Computed values

clean W(110) surface, reaction HfCl4 → HfCl3* + Cl* at a full inhibitor layer of 1,2-ethanedithiol (bound by ethanedithiol → C2H4* + 2 S* + H2; 2.0 per nm²), lateral cell area: 1.48 nm²
functional: r2SCAN+rVV10
remark: not checked against measurements; the inhibitors move aside, over an unknown barrier
reaction energy with the products still adsorbed, referenced to the separated reactants: -1.16 eV

clean Co(0001) surface, surface Co atom (bonded to 9 Co, and to 2 C of the adsorbate; 0.1 Å above the adsorbate-free surface's top heavy atom; one of 2 alike) beside intact adsorbed pyrrole, surface coverage 1.19 nm⁻²
functional: PBEsol ΔSCF on r2SCAN+rVV10 geometries
remark: its lab check passed, but had no case like this; about the mean of a spin-split line
binding energy offset of the cobalt 2p3/2 photoemission peak from the substrate's own peak: -0.06 eV

free-standing TiO2(100) thin film (rutile, P42/mnm, 5 cation layers), adsorbate-free
functional: one-shot HSE06 on r2SCAN+rVV10 orbitals and geometries
remark: not checked against measurements; the k-mesh can miss a band edge
ionisation energy (mean of both faces): 8.63 eV

monoclinic hafnia, complex of a F substitutional on O and a N substitutional on O (FO–NO), charge +1, spin 1/2, on the O site with 3 Hf at a mean 2.08 Å and the O site with 3 Hf at a mean 2.08 Å, about C1 symmetry, nucleus: Hf with 5 O at 2.06 to 2.19 Å, 1 N at 2.10 Å and 1 F at 2.17 Å, 2.1 Å from the atom with the most spin
functional: r2SCAN on HSE06 geometries
remark: this charge is never the stable one; the isotropic part lacks core polarization
A_iso(¹⁷⁷Hf): -26.5 MHz
b(¹⁷⁷Hf) in A∥ = a + 2b: 2.60 MHz

cobalt monosilicide(110) surface [P213], outer planes as cut: CoSi/Co/Co/CoSi at depths of 0.0/0.7/0.9/1.6 Å
functional: r2SCAN+rVV10//rev-vdW-DF2
remark: not checked against measurements
surface energy per unit area (at mid-range chemical potentials): 2.79 J m⁻²

non-crystalline Ga-Zn oxide of metal composition Ga:Zn = 1:5, Zn atom (bonded to 4 O; 3.38 Å from the defect) at an O vacancy (charge 0; the missing O was bonded to 2 Ga and 1 Zn; nearest metals Ga at 1.4 Å, Ga at 1.6 Å, Zn at 1.7 Å, Zn at 3.3 Å and Zn at 3.4 Å)
functional: HSE06 on r2SCAN geometries
remark: such values missed their lab check; a learned potential made the glass
⁶⁷Zn quadrupole coupling constant (C_Q): 15.6 MHz

missing O atom near the interface of an Al2O3 film on GaN(0001), 1.1 Å into the amorphous Al2O3 from interface 1, the Ga face, (0001), of GaN against Al2O3, total charge +1, reaction: H in the O vacancy → the vacancy + H on a nearby anion
functional: HISS
remark: one path at one site in one model; not checked against measurements
forward energy barrier: 2.17 eV
reverse energy barrier: 0.76 eV
energy difference between final and initial states, E_f − E_i: 1.41 eV

a parallel bilayer of MoS2 in AbA AbA stacking, at -2% biaxial strain, sites lettered from the bottom, anions in capitals
functional: LDA
remark: not checked against measurements
ΔE relative to AbA BcB stacking: 63.29 meV per unit cell
spacing of the atomic planes bounding the van der Waals gap: 3.665 angstrom

(101) surface of α-cristobalite SiO2 with a single-silanol density of 4.9 nm⁻², O atom (in C6H19BHfN3O2; bonded to H and B; accepting an H bond from O) of the adsorbed product of the step B-O-H* + Hf(NMe2)4 → B-O-Hf(NMe2)3* + HNMe2 (earlier: BCl3 binds at O-H and loses Cl as HCl, then H2O replaces the grafted group's Cl with OH, releasing HCl (twice)), surface coverage 0.61 nm⁻²
functional: r2SCAN ΔSCF on r2SCAN+rVV10 geometries
remark: not checked against measurements; the product may have lower forms
XPS chemical shift of O 1s vs. O bonded to 2 H in H2O(g): -1.06 eV
ΔBE_initial(O 1s) vs. O bonded to 2 H in H2O(g): 0.95 eV
final-state relaxation contribution to the O 1s chemical shift from oxygen bonded to 2 hydrogen atoms in the free H2O molecule: -2.01 eV

MgNi3B2 [P6422], r2SCAN structure
functional: HSE06 + Boltzmann transport with a constant mean free path
remark: the same calculation in r2SCAN missed its lab check; so anisotropic that a polycrystal's value can lie far from the mean
low-field Hall coefficient R_0 for H ∥ a at T = 295 K: 23.9 ×10⁻¹⁰ m³/C
low-field ordinary Hall coefficient R_H at 295 K for B ∥ c: -8.76 ×10⁻¹⁰ m³/C
directional mean of the ordinary Hall coefficient for ω_cτ ≪ 1 at 295 K (R_H < 0 for electrons): 13.0 ×10⁻¹⁰ m³/C

amorphous Al2O3 with 7.2 OH/nm², reaction O-H* + MoO2Br2 → O-MoO2Br* + HBr at a full inhibitor layer of aniline (bound by aniline + OH* → C6H6N* + H2O; 4.5 per nm²), less one molecule per cell,, lateral cell area 1.11 nm², under 10 Pa of gas
functional: transition-state theory on HSE06-D3(BJ)//r2SCAN+rVV10
remark: not checked against measurements; from a constrained structure, not a true saddle; one patch of a glass that a learned potential made; the products lie above the transition state; the slab has a lower form; with estimated vibrations
log10 of the net rate per site in s⁻¹ at 250 °C, ignoring competing reactions: -3.9
log10 of the net rate per site in s⁻¹ at 400 °C, ignoring competing reactions: -3.1
log10 of the net rate per site in s⁻¹ at 550 °C, ignoring competing reactions: -2.6

elementary step SiClF3* + * → SiClF2* + F* on tetragonal MoSi2(112) with Si termination
functional: optB88-vdW//rev-vdW-DF2
remark: not checked against measurements
surface reaction energy ΔE, each adsorbate in its own cell: -1.03 eV